First-principles data

trigonal Zn6S3SeTe2 (P3m1), under biaxial strain of +1.6% in the (0001) plane | GGA-PBEsol | average volume per atom 23 Å3/atom
Ti4PtSi3 (Pm), -1.5% uniaxial strain along [001] | SevenNet-l3i5 (machine-learned potential) | average volume per atom 16 Å3/atom